Calculated properties

We ran PBE+D3(BJ) on a sheet of ordered W₀.₅Mo₀.₅O₂ (Cm) (1L) and found that its calculated electronic band gap is 1.2 eV.
When LaSi2TaO8 (I-4m2) is calculated with DFT-PBEsol, the calculated electronic band gap is 3.0 eV.
When Al3 As6 Ga2 In1 (P1) is calculated with HSEsol, the calculated electronic band gap is 1.5 eV.
When an ordered Sn₀.₅Si₀.₅O₂(010) slab (Cmmm) (6.4 Å thin film) is calculated with HSE06@PBE, the calculated electronic band gap is 3.5 eV.